We ran r²SCAN on a (010)-oriented orthorhombic Ni2TaTiSi2 surface [Amm2, #38] (3.9 Å slab) and found that its mean distance to the nearest neighbour is 2.426 Å, its distance between the film's outermost nuclei is 2.366 Å and its shortest distance between two atoms is 2.339 Å.

We ran r²SCAN on a (11-20)-oriented rhombohedral Cu3Ir surface [R-3m, #166] (3.9 Å slab) and found that its mean distance to the nearest neighbour is 2.443 Å, its distance between the film's outermost nuclei is 2.442 Å and its shortest distance between two atoms is 2.390 Å.

We ran r²SCAN on a (110)-oriented tetragonal Sn2Ca2AsP surface [P4mm, #99] (11.8 Å slab) and found that its mean distance to the nearest neighbour is 2.636 Å, its distance between the film's outermost nuclei is 9.246 Å and its shortest distance between two atoms is 2.442 Å.

When the (11-20) surface of PtAu2 [P-3m1] (5.7 Å film) is calculated with r²SCAN, the mean distance to the nearest neighbour is 2.713 Å, the distance between the film's outermost nuclei is 4.165 Å and the shortest distance between two atoms is 2.669 Å.

We ran r²SCAN on a (110)-oriented cubic ytterbium hexaboride surface [Pm-3m, #221] (5.8 Å slab) and found that its mean distance to the nearest neighbour is 1.826 Å, its distance between the film's outermost nuclei is 4.630 Å and its shortest distance between two atoms is 1.624 Å.

We ran HSE06+D3 on a nanosheet of rhombohedral Sn2HfS3Se3 [R3, #146] (layer number N = 1) and found that its mean distance to the nearest neighbour is 2.578 Å, its height between the outermost atoms is 2.993 Å and its lattice constant a is 6.461 Å.

When the (0001) surface of Ti6Al2O [P-3m1] (4.6 Å film) is calculated with r²SCAN, the mean distance to the nearest neighbour is 2.227 Å, the distance between the film's outermost nuclei is 2.380 Å and the shortest distance between two atoms is 2.050 Å.

We ran r²SCAN on a (001)-oriented monoclinic Zn2IrMg2 surface [C2/c, #15] (13.2 Å slab) and found that its mean distance to the nearest neighbour is 2.597 Å, its distance between the film's outermost nuclei is 11.85 Å and its shortest distance between two atoms is 2.434 Å.